{"compound": "Ta3Nb5", "space_group": "P4/mmm", "system": "(110) surface, 4.6 Å film", "method": "DFT-PBEsol", "surface energy [J/m²]": 2.41}
{"compound": "calcium thiosilicate (Ca2SiS4)", "space_group": "Fddd", "system": "silver-for-calcium substitution, 1 of 8 replaced", "method": "DFT (r2SCAN)", "net spin moment of the cell [μB]": 1, "largest spin moment on one atom [μB]": 0.230}
{"compound": "Ti2PtAgAl2", "space_group": "P-6m2", "system": "(11-20) surface, 6.6 Å film", "method": "DFT-PBEsol", "surface energy [J/m²]": 1.83}
{"compound": "HfMoCN", "space_group": "P31m", "method": "vdW-DF-cx", "density of states within about 0.4 eV of the Fermi level [states/eV per atom]": 0.433}
{"compound": "ordered Mg0.5Hg0.25Zn0.25Te", "space_group": "P3m1", "method": "SG4", "remark": "doubtful: it includes the strain energy of another functional's geometry", "formation energy [eV per atom]": -0.46}
{"compound": "AlVO3", "space_group": "C2/m", "method": "DFT (r2SCAN)", "mean distance from Al to its 4 nearest neighbours [Å]": 1.881, "mean distance from V to its 4 nearest neighbours [Å]": 1.946}
{"compound": "MgPtTe", "space_group": "F-43m", "system": "neutral magnesium-on-platinum antisite, 24-atom supercell, elemental reference states", "method": "WC", "remark": "doubtful: it includes the strain energy of another functional's geometry", "formation energy [eV]": 2.39}
{"compound": "Hf10PtSb5", "space_group": "C2", "method": "hybrid DFT (HSE06)", "density of states within about 0.4 eV of the Fermi level [states/eV per atom]": 0.463}
{"compound": "rhombohedral potassium metaniobate", "space_group": "R3m", "system": "vanadium-for-niobium substitution, 14.3% V-doped", "method": "hybrid DFT (HSE06)", "lattice constant a [Å]": 5.655, "lattice constant c [Å]": 6.977, "mean distance from the doped site to its 6 nearest neighbours [Å]": 1.969, "change in volume per atom [%]": -0.342}
{"compound": "ordered Zr0.6Ti0.4N", "space_group": "Immm", "system": "(010) facet, 6.7 Å thick layer", "method": "hybrid DFT (HSE06)", "remark": "doubtful", "density of states within about 0.2 eV of the Fermi level [states/eV per atom]": 0.339}
{"compound": "SrIrO4", "space_group": "C2/c", "method": "MACE-MPA-0 (machine-learned potential)", "volume [Å³ per atom]": 15.4}
{"compound": "ZrTe", "system": "Se substituting for Te in a sheet, 1 in 18", "method": "DFT (r2SCAN)", "lattice constant a [Å]": 3.775, "height between the outermost atoms [Å]": 4.375, "mean distance from the doped site to its 5 nearest neighbours [Å]": 2.777, "change in area per atom [%]": -0.545}